Simulation summary

La6AuN (R-3)
functional: r2SCAN
mean atomic volume: 33 A^3/atom